{"formula": "CoZr2", "sg": "I4/mcm", "case": "Zr-site Hf, substitution level 1/16", "xc": "HISS", "DOS within ~0.4 eV of E_F [states/eV per atom]": 0.675}